crystal & space group & case & functional & electronic DOS in a window of about ±0.4 eV centered on the Fermi energy [states/eV per atom] \\
\hline
Mo6PtAg & No. 200 & neutral Pt vacancy (VPt), 32-atom supercell & HSE12s & 0.713 \\